Computed values

At the MACE-MPA-0 (machine-learned potential) level, the orthorhombic Zn2NCl (010) surface in Pna2_1, no. 33 (10.9 Å thick film) shows a surface energy σ of 0.66 J/m².